Calculated properties

diamond cubic Si, Al<sub>Si</sub>-S<sub>Si</sub> pair, charge 0, spin 1/2, about Cs symmetry, nucleus: S with 2 Si at 2.30 Å and 1 Al at 2.43 Å, part of the defect, 2.76 Å from the atom with the most spin; r2SCAN on HSE06 geometries; quadrupole coupling constant (QCC) eQV_zz/h for sulfur-33: 12.4 MHz; Voronoi atomic spin population ρ: 0.059 electrons